Simulation summary

PBEsol gives Ag2Ca3Ga (P4/mmm, #123) an incompressibility of 42 GPa.
HISS+SOC predicts that the (11-20) AlGa3PSb3 surface (P3m1, #156) (4.2 Å film) (remark: doubtful: this k-mesh is coarse for a metal) has an electron affinity (EA) of 3.59 eV.